clean Co(0001), ordered monolayer of the alkyne C6H10 (R-C≡CH → RCC* + ½ H2, R = butyl), 4.76 molecules per square nanometre, with 1 in the computational cell by r²SCAN+rVV10 on rev-vdW-DF2 geometries (remark: not checked against measurements; uncertain by about 0.2 μB) => adsorption-induced change in the spin magnetic moment of the ferromagnetic slab -0.5 μB per molecule
bare Ni(111), ordered monolayer of the thiol C4H10S (R-SH → RS* + ½ H2, R = butyl), 4.81 molecules per nm², 1 per cell by rev-vdW-DF2 (remark: not checked against measurements; uncertain by about 0.2 μB) => adsorption-induced change in the spin magnetic moment of the ferromagnetic slab -0.5 μB per molecule